According to PBEsol, the PbSb2O6-type CaSb₂O₆ (11-20) surface (P-31m) (10.5 Å thin film) has a nearest-neighbor distance averaged over all atoms of 2.003 Å, a film thickness measured between the outermost atomic centers of 9.875 Å and a shortest interatomic distance d_min of 1.864 Å.